Simulation summary

Within r2SCAN ΔSCF on r2SCAN+rVV10 geometries, an N atom (bonded to 2 C and Si, and to Al of the surface) of intact adsorbed SiMe3(NMe2) on amorphous Al<sub>2</sub>O<sub>3</sub> surface at a coverage of 7.2 F atoms per nm² (coverage 0.90 per nm²) (remark: its lab check passed, but had no case like this; one small patch, and a learned potential made the glass; the surface is metastable, as it has a lower form; a bond of the surface opens) is found to have a core-level N 1s binding energy (from the vacuum level of the adsorbate-free surface, calibrated to one measured line) of 406.12 eV.
An N atom (bonded to 2 C and Hf; one of 3 alike) of intact adsorbed Hf(NEtMe)4 on a-SiO<sub>2</sub> (4.1 OH/nm²) (coverage 0.69 per nm²) was studied in PBEsol ΔSCF on r2SCAN+rVV10 geometries (remark: its lab check passed, but had no case like this; one small patch, and a learned potential made the glass; the surface is metastable, as it has a lower form; at best metastable, as a reacted form is lower), where its core-level N 1s binding energy (from the vacuum level of the adsorbate-free surface, calibrated to one measured line) equals 403.16 eV.
A surface N atom (bonded to 3 Si, and to Hf of the adsorbate; 1.4 Å below the adsorbate-free surface's top heavy atom) beside reacted HfI4 (split into HfI3 (on N) and I (on Si)) on a-Si<sub>3</sub>N<sub>4</sub> surface at coverages of 4.3 nm⁻² for NH<sub>2</sub> and 4.3 nm⁻² for NH (coverage 0.86 per nm²) was studied in r2SCAN ΔSCF on r2SCAN+rVV10 geometries (remark: its lab check passed, but had no case like this; one small patch, and a learned potential made the glass; the surface is metastable, as it has a lower form; other products may be lower), where its core-level N 1s binding energy (from the vacuum level of the adsorbate-free surface, calibrated to one measured line) equals 401.92 eV, its core-level N 1s binding-energy shift (relative to the substrate's own line) equals 0.90 eV, its initial-state part of the N 1s shift (relative to the substrate's own line) equals 1.35 eV and its final-state (screening) part of the N 1s shift (relative to the substrate's own line) equals -0.45 eV.
An N atom (in H9NSi3; bonded to 3 Si, and to Ti of the surface) of reacted trisilylamine (rearranged) on bare, unpassivated (100) TiN (coverage 0.86 per nm²) was studied in PBEsol ΔSCF on r2SCAN+rVV10 geometries (remark: its lab check passed, but had no case like this; other products may be lower), where its core-level N 1s binding energy (from the Fermi level, calibrated to one measured line) equals 398.24 eV and its core-level N 1s binding-energy shift (relative to the substrate's own line) equals 0.81 eV.
An N atom (in C8H25N4Sn; bonded to 2 C and Sn) of reacted Sn(NMe2)4 (turned into C8H25N4Sn (with H from the slab, on Hf and O)) on a-HfO<sub>2</sub> (6.7 OH/nm²) (coverage 0.84 per nm²) was studied in PBEsol ΔSCF on r2SCAN+rVV10 geometries (remark: its lab check passed, but had no case like this; one small patch, and a learned potential made the glass; other products may be lower), where its core-level N 1s binding energy (from the vacuum level of the adsorbate-free surface, calibrated to one measured line) equals 402.58 eV.
A surface N atom (bonded to H and 3 Ga; level with the adsorbate-free surface's top heavy atom) beside reacted acetic acid (split into C2H3O2 (on Ga) and H (on N)) on bare GaN(10-10) (coverage 1.01 per nm²) was studied in r2SCAN ΔSCF on r2SCAN+rVV10 geometries (remark: its lab check passed, but had no case like this; other products may be lower), where its core-level N 1s binding energy (from the vacuum level of the adsorbate-free surface, calibrated to one measured line) equals 402.91 eV, its core-level N 1s binding-energy shift (relative to the substrate's own line) equals 1.12 eV, its initial-state part of the N 1s shift (relative to the substrate's own line) equals 0.37 eV and its final-state (screening) part of the N 1s shift (relative to the substrate's own line) equals 0.75 eV.
Within r2SCAN ΔSCF on r2SCAN+rVV10 geometries, a surface N atom (bonded to 2 H and Al, and to B of the adsorbate; donating 3 H bonds to N; 0.2 Å above the adsorbate-free surface's top heavy atom) beside intact adsorbed BCl3 on AlN(0001), with NH2 on three in four of the top Al atoms and NH3 on the rest (coverage 1.00 per nm²) (remark: its lab check passed, but had no case like this; the slab has an unscreened polarization field; the slab's own field lowers the top's lines by roughly 0.55 eV against the substrate's) is found to have a core-level N 1s binding energy (from the vacuum level of the adsorbate-free surface, calibrated to one measured line) of 402.68 eV, a core-level N 1s binding-energy shift (relative to the substrate's own line) of 1.98 eV and an initial-state part of the N 1s shift (relative to the substrate's own line) of 1.33 eV.
Within r2SCAN ΔSCF, an N atom (bonded to 4 Ti at 1.98 to 2.18 Å; 2.2 Å from the defect's centre; in the electrode's outer plane) at a Ti vacancy (in the electrode's outer plane) in a stack of monoclinic ZrO2(010) between TiN(001) electrodes with 5.5 more O per nm² (remark: atoms' shifts narrowly missed their lab check; one small model of the interface; includes a wider rearrangement of the stack; atoms move off their sites) is found to have a core-level N 1s binding energy (from the Fermi level, calibrated to one measured line) of 396.00 eV and a core-level N 1s binding-energy shift (relative to the mean line inside the electrode without the defect) of -1.18 eV.
Within PBEsol ΔSCF on r2SCAN+rVV10 geometries, an N atom (bonded to H, C and N, and to Ni of the surface) of intact adsorbed benzotriazole on clean NiSi(010) surface (indexed in Pnma with b as the shortest axis) (coverage 0.89 per nm²) (remark: its lab check passed, but had no case like this; the thin slab distorts; the surface is metastable, as it has a lower form) is found to have a core-level N 1s binding energy (from the Fermi level, calibrated to one measured line) of 400.52 eV.
Within PBEsol ΔSCF on r2SCAN+rVV10 geometries, a surface N atom (bonded to 2 H and Si, and to Mg of the adsorbate; level with the adsorbate-free surface's top heavy atom; one of 2 alike) beside intact adsorbed MgCp2 on Si(100)-(2×1), with one NH2 and one H on each dimer, and every NH2 on the same side of the row (coverage 0.85 per nm²) (remark: its lab check passed, but had no case like this; partly dissociated, with a bond stretched by over 18%) is found to have a core-level N 1s binding energy (from the vacuum level of the adsorbate-free surface, calibrated to one measured line) of 402.64 eV.
An N atom (bonded to 2 C and Hf, and to Ir of the surface; one of 3 alike) of intact adsorbed HfCp(NMe2)3 on bare Ir(111) (coverage 0.98 per nm²) was studied in r2SCAN ΔSCF on r2SCAN+rVV10 geometries (remark: its lab check passed, but had no case like this), where its core-level N 1s binding energy (from the Fermi level, calibrated to one measured line) equals 398.87 eV.
Within r2SCAN ΔSCF on r2SCAN+rVV10 geometries, an N atom (in C5H15N2Si; bonded to 2 C and Si, and to Mo of the surface) of reacted SiMe2(NMe2)2 (split into C5H15N2Si (on Mo) and CH3 (on Mo)) on bare Mo(110) (coverage 0.89 per nm²) (remark: its lab check passed, but had no case like this; other products may be lower) is found to have a core-level N 1s binding energy (from the Fermi level, calibrated to one measured line) of 399.11 eV.
Within RPBE ΔSCF on r2SCAN+rVV10 geometries, an N atom (in C8H23HfN4; bonded to 2 C and Hf, and to W of the surface; one of 3 alike) of reacted Hf(NMe2)4 (split into C8H23HfN4 (on W) and H (on W)) on bare (110)-oriented tungsten surface (coverage 0.88 per nm²) (remark: its lab check passed, but had no case like this; other products may be lower) is found to have a core-level N 1s binding energy (from the Fermi level, calibrated to one measured line) of 398.85 eV.
An N atom (bonded to C and N, and to Ru of the surface) of intact adsorbed benzotriazole on bare, unpassivated (110) RuAl (coverage 1.00 per nm²) was studied in RPBE ΔSCF on r2SCAN+rVV10 geometries (remark: its lab check passed, but had no case like this), where its core-level N 1s binding energy (from the Fermi level, calibrated to one measured line) equals 399.31 eV.
Within PBEsol ΔSCF on r2SCAN+rVV10 geometries, an N atom (bonded to H, and to 3 Si of the surface) of intact adsorbed NH on adsorbate-free CoSi<sub>2</sub>(111) cut to expose an intact Si-Co-Si sandwich layer (coverage 0.91 per nm²) (remark: its lab check passed, but had no case like this; a bond of the surface opens) is found to have a core-level N 1s binding energy (from the Fermi level, calibrated to one measured line) of 398.33 eV.